First-principles data

Al(CH3)3 adsorbed on Al-terminated θ-CuAl2(001) precovered with 2.2 dmap per nm², 1.83 nm² cell, dmap: 1-dimethylamino-2-propoxide by optB88-vdW//rev-vdW-DF2 (remark: the same calculation in rev-vdW-DF2 missed its lab check on clean surfaces; the surface itself rearranges) => ΔE_ads (negative for stable adsorption) -1.28 eV
amorphous phase of In-Ga-Zn-O with 10:1:1 cation stoichiometry, O atom (bonded to 4 In at 2.15 to 2.32 Å), no defects, quench #2 by r2SCAN with semicore states (remark: such values missed their lab check; a learned potential made the glass) => ¹⁷O C_Q 1.73 MHz
reaction of TaF5 with HCl to form TaClF4 and HF in the gas phase by transition-state theory with Eckart tunneling on r2SCAN-D4//ωB97X-D3(BJ) (remark: the same calculation in ωB97M-V missed its lab check on rates) => base-10 logarithm of the limiting high-pressure rate constant k∞ in cm³ molecule⁻¹ s⁻¹ at 100 °C -14.6, base-10 logarithm of the limiting high-pressure rate constant k∞ in cm³ molecule⁻¹ s⁻¹ at 200 °C -14.2, base-10 logarithm of the limiting high-pressure rate constant k∞ in cm³ molecule⁻¹ s⁻¹ at 300 °C -13.9, base-10 logarithm of the limiting high-pressure rate constant k∞ in cm³ molecule⁻¹ s⁻¹ at 400 °C -13.7
bare Cu(111), reaction C4H4N* + H2O → pyrrole + OH* at a full inhibitor layer of pyrrole (bound by pyrrole → C4H4N* + ½ H2; 4.0 per nm²), 1.48 nm² cell by optB88-vdW//r2SCAN+rVV10 (remark: r2SCAN+rVV10 missed its lab check on layers' densities and losses; other bonds change too) => energy of the separated products relative to the separated reactants 0.57 eV, gaseous product desorption energy 0.98 eV
the gas-phase dissociative ionization e⁻ + TaO2I → TaOI⁺ + O + 2 e⁻ by ωB97M-V//ωB97X-D3(BJ) (remark: not checked against measurements) => 0 K thermochemical limit for the reaction 14.68 eV
zinc-blende gallium antimonide, nitrogen atom occupying an antimony lattice site by r2SCAN+rVV10 with HSE06 band edges (remark: a charge may not be stable; a further charge may be stable) => lower end of the stable charge-state range -2 e
NH3 adsorbed on Mo(110) precovered with 6.2 Br per nm², 1.12 nm² cell by rev-vdW-DF2 => smallest bond length between N of the adsorbate and Mo of the surface 2.30 Å, longest N–H bond in the adsorbed species 1.03 Å
SiH2CH2CHCH2* decomposition to CH2CHCH2* + SiH2* on an Si-terminated IrSi(011) slab with axes labelled so that b < a < c by rev-vdW-DF2 (remark: not checked against measurements) => reaction energy with each species adsorbed separately -0.08 eV
Dy-doped polar orthorhombic Hf0.5Zr0.5O2 (Pca2₁) with Dy on 12.5% of cation sites and charge-compensating vacancies on 3.12% of O sites, relaxed lattice parameters and positions (zero stress), one Hf14Zr14Dy4O62 SQS, no configurational averaging by DFT (r2SCAN) (remark: not checked against measurements) => Hill-averaged bulk modulus 201 GPa, shear modulus G (VRH) 88 GPa
4H-SiC (space group P63mc), F on C's site, in its lowest form at each charge by DFT (r2SCAN) (remark: not checked against measurements) => relaxation volume in charge state 0 6.5 Å3, slope of the defect formation energy versus biaxial strain in the (001) plane (tensile positive) for charge state 0 -47 meV/%, minimum ∂E_form/∂ε over orientations, uniaxial tension along [100] with lateral relaxation, charge state 0 -77 meV/%, highest slope of formation energy vs. tensile strain among defect orientations, uniaxial stress along [100], charge 0 97 meV/%
solid Cu(C8H14NO)2 (C8H14NO has SMILES CC([O-])=CC(C)=NC(C)C), molecular crystal, space group C2/c, 2 formula units per primitive cell by r2SCAN-D4//rev-vdW-DF2 (remark: the same calculation in rev-vdW-DF2 missed its lab check on differences between like compounds) => magnitude of the static lattice energy (vibrations neglected) 115.2 kJ/mol, heat of sublimation at 298 K 111.3 kJ/mol, van der Waals (D4) contribution to the static-lattice sublimation energy 75.9 kJ/mol
dissociation of adsorbed AlHBr into adsorbed AlH and an adsorbed Br atom on Al-terminated γ-TiAl(110) by optB88-vdW//rev-vdW-DF2 (remark: the same calculation in rev-vdW-DF2 missed its lab check) => activation energy from the adsorbed reactant 0.19 eV
tetragonal P42/nmc HfO2 with N occupying 3.12% of anion sites and compensating V_O on 1.56% of O sites, coherent with the polar phase's (111) plane at -2% biaxial strain, in its own energetically preferred orientation, Hf32O61N2 simulation cell by r2SCAN+rVV10 (remark: the tetragonal cell is distorted, and is tetragonal only on average) => Hf effective coordination number 6.5, d_mean(Hf), bond length 2.129 Å, O effective coordination number 3.3, d_mean(O), bond length 2.130 Å, N effective coordination number 3.8, d_mean(N), bond length 2.144 Å
scandium trialuminide (space group Pm-3m), Mg substituting for Sc at the (111) coherent twin boundary, mirror twin by r2SCAN (VASP) (remark: not checked against measurements) => segregation energy at the site closest to the fault plane (negative = bound) -0.129 eV, change in the fault energy per 1% of sites (of the Sc sites, estimated for a dilute random solution) -1.9 mJ/m²
gaseous WF5(NCO), name: pentafluoro(isocyanato)tungsten by ωB97X-D3(BJ) => stockholder (Hirshfeld) charge on W 0.97 e, Hirshfeld charge q(F) per atom -0.17 e, Hirshfeld charge on the isocyanato ligand -0.11 e
gaseous InH(NH2)⁺, cation of: amidohydridoindium by ωB97M-V//ωB97X-D3(BJ) (remark: a structure keeps a stray imaginary mode) => ground state multiplicity M 1
gaseous SiFCl2, name: dichlorofluorosilyl radical by PBE0-D3(BJ)//ωB97X-D3(BJ) (remark: this method's mean absolute error is over its lab check's limit) => EA_adiab 2.68 eV
gaseous HfCl4(CO)⁻, doublet, anion of: carbonyltetrachlorohafnium by ωB97X-D3(BJ) => zero-point vibrational energy (ZPVE) 0.310 eV, lowest harmonic frequency 24 cm-1, highest vibrational frequency in the harmonic approximation 1999 cm-1
an isolated pair of neutral Tc and I atoms, lowest electronic state found, head-on collision, by centre-of-mass energy by scalar-relativistic Hartree-Fock (remark: not checked against measurements) => minimum interatomic separation R_min in a collision at 1000 eV 0.715 Å, minimum interatomic separation R_min in a collision at 3000 eV 0.513 Å
non-crystalline TiO2 with 4.1 surface OH groups per square nanometer, reaction C5H13O2Si* + H2O → C5H14O3Si + H* at a full inhibitor layer of trimethoxy(propyl)silane (bound by Si(nPr)(OMe)3 + H* → SiC5H13O2* + CH4O; 2.0 per nm²), at a gas pressure of 10 Pa, in a 1.46 nm² simulation cell by transition-state theory on HSE06-D3(BJ)//r2SCAN+rVV10 (remark: r2SCAN+rVV10 missed its lab check on layers' densities and losses; one patch of a glass that a learned potential made; the loss may only thin the layer; the reference surface relaxed to a lower form) => base-10 logarithm of the per-site net rate in s⁻¹ at 150 °C, assuming no competing reactions -12.1, base-10 logarithm of the per-site net rate in s⁻¹ at 250 °C, assuming no competing reactions -9.9, base-10 logarithm of the per-site net rate in s⁻¹ at 350 °C, assuming no competing reactions -8.4, base-10 logarithm of the per-site net rate in s⁻¹ at 450 °C, assuming no competing reactions -7.3
reaction Ir(C2H4)2(acac)* + H* → Ir(C2H4)2* + Hacac* on Ir(111), Hacac: acetylacetone (enol), acac: acetylacetonate by optB88-vdW//rev-vdW-DF2 (remark: this method puts whole depositions too far uphill) => reaction energy with each species adsorbed separately -0.30 eV
amorphous phase of In-Ga-Zn-O with 4:1:1 cation stoichiometry, O atom (bonded to 4 In; 3.70 Å from the defect) at interstitial H (charge +1; as a hydroxyl; nearest metals Zn at 2.4 Å, In at 2.5 Å, In at 2.6 Å, In at 2.7 Å and In at 2.7 Å) by DFT (r2SCAN) (remark: not checked against measurements; a learned potential made the glass; without the cell's charged background, about 0.2 eV higher per unit of positive charge; with the core hole its sign may differ) => initial-state ΔBE(O 1s) vs. the O mean in the defect-free film -0.48 eV, change in the atom's initial-state O 1s binding energy on introducing the defect -0.16 eV
gaseous AlH2(NHtBu), name: (tert-butylamido)dihydridoaluminium by PBE0-D3(BJ)//ωB97X-D3(BJ) (remark: not checked against measurements; the ion is at best metastable) => EA_adiab 0.02 eV, anion vertical electron detachment energy (VEDE) 0.69 eV
SiMe(OMe)3 adsorbed on hydroxylated α-Al2O3(0001), with 15.3 bridging OH per nm², adsorbed without dissociation, 0.73/nm² by r2SCAN+rVV10 => q_ads (Bader, net) 0.01 e, ΔE_vac on adsorption -0.36 eV
zinc-blende indium phosphide (space group F-43m), arsenic atom occupying an indium lattice site, +2 charge state, 1 × 10²⁰ defects per cm³, excluding phonon scattering by free carriers by r2SCAN + T-matrix and Boltzmann transport (remark: this method missed its lab check on dopants that give free carriers) => average defect scattering rate of 0.5 THz phonons from mass contrast alone 0.0062 ns⁻¹, average defect scattering rate of 1 THz phonons from mass contrast alone 0.13 ns⁻¹, average defect scattering rate of 1.5 THz phonons from mass contrast alone 1.1 ns⁻¹, average defect scattering rate of 2 THz phonons from mass contrast alone 8.3 ns⁻¹, average defect scattering rate of 3 THz phonons from mass contrast alone 36 ns⁻¹
Sr3Tl5 (space group Cmcm), r2SCAN structure, axes b < a < c by PBEsol + Boltzmann transport with a constant relaxation time (remark: the same calculation in r2SCAN missed its lab check on Hall coefficients for a constant mean free path; a component's sign depends on the scattering that is assumed) => ordinary low-field Hall coefficient RH for B ∥ a at 295 K (negative for electrons) -2.29 ×10⁻¹⁰ m³/C, ordinary RH (B ∥ b, B → 0, 295 K) -2.93 ×10⁻¹⁰ m³/C, ordinary part of the weak-field Hall coefficient at 295 K for H//c (RH < 0 if electron-like) 0.710 ×10⁻¹⁰ m³/C, direction-averaged ordinary low-field Hall coefficient RH at 295 K (negative for electrons) -1.50 ×10⁻¹⁰ m³/C
hydroxylated monoclinic ZrO2(-111), with 4.5 bridging OH per nm², after replacing 4.5 OH per nm² by F, reaction OH(surface) + HF(g) → F(surface) + H2O(g), 1.33 nm² cell by r2SCAN+rVV10 (remark: not checked against measurements) => mean ΔE_rxn from zero up to this coverage -0.49 eV, incremental reaction energy, averaged from 3.0 per nm² up to this coverage -0.42 eV
aqueous [Sn(CH3N5)(OH)(H2O)2]⁺, distorted seesaw, singlet, ligand bound by 1 ring N, protonated at ring N; ligand, in any protonation state: 5-aminotetrazolate by ωB97M-V/SMD//B3LYP-D4 with no outer waters => Sn-N(ring) bond order (Wiberg) 0.43, Wiberg index for the tin–hydroxide bond 0.62, smallest Wiberg bond order among the Sn–OH2 bonds 0.21, largest Sn–water Wiberg bond order 0.23
Ge at the coincidence interface of Cu(111) with Ru(0001), one solute atom per 0.72 nm², matched at 13:12 surface cells, rotated by 16.1°, Ru strained by -2.7% and -2.7% by DFT (r2SCAN) (remark: this method missed its lab check; an idealized interface, with no sites tried inside the Ru; the conductor would break within itself first) => ΔW_sep per solute atom (Rice-Wang), solute on the Cu fracture surface, negative for embrittlement -0.41 eV, change in ideal work of separation per area, solute remaining on the Cu surface -0.09 J m-2
symmetric Σ29 (520) [001] tilt boundary in fcc aluminum by DFT-PBEsol (remark: not checked against measurements) => work of separation (W_sep) 1.80 J m-2
dissociative ionization of gas-phase SnH2(CF3) by electron impact to give SnH(CF3)⁺ + H + 2e⁻ by PBE0-D3(BJ)//ωB97X-D3(BJ) (remark: not checked against measurements) => 0 K thermochemical limit for the reaction 10.72 eV
bare bixbyite Y2O3(111), ligand transfer O* + Hacac → O-H* + acac*, which hands acac to a top Y atom (originally bonded to 5 O), 1.94 nm² cell by r2SCAN+rVV10 => Bader charge of the reacting Y atom at the transition state 2.19 e, Bader charge of the reacting H atom at the transition state 0.65 e